Simulation summary

With r2SCAN meta-GGA, we obtain for Sc$_{3}$SnN$_{2}$ in P6$_{3}$/mmc, no. 194 (under 6 GPa) (remark: doubtful) a k at 589 nm of 2.963.
With HLE16, we obtain for CsBrI$_{6}$ in R$\bar{3}$m, no. 166 (remark: doubtful) a k at 589 nm of 0.606.
With r2SCAN meta-GGA, we obtain for NbAs in Pnma, no. 62 (remark: doubtful: two programs disagree under PBEsol) a k at 589 nm of 2.601.
With r2SCAN meta-GGA, we obtain for Li4CdN2 in C2/m (+1.2% biaxial strain in the (0001) plane) (remark: doubtful) a k at 589 nm of 0.246.
Calculations on InB$_{3}$N$_{3}$P in Amm2, no. 38 with SCAN yield a k at 589 nm of 1.531, a refractive index at 193 nm of 1.206 and a k at 193 nm of 1.210.
With DFT (PBEsol), we obtain for CaCu$_{2}$As$_{2}$ in P4/nmm, no. 129 (remark: doubtful) a k at 589 nm of 2.092.
Calculations on Cd$_{4}$ZnS$_{5}$ in I$\bar{4}$m2, no. 119 (under biaxial strain of -0.8% in the (001) plane) with HSE06 hybrid DFT (remark: doubtful) yield a k at 589 nm of 0.001.
Calculations on Ti$_{2}$TaMoS$_{8}$ in Pmm2, no. 25 with r2SCAN+rVV10 (remark: doubtful) yield a k at 589 nm of 0.689.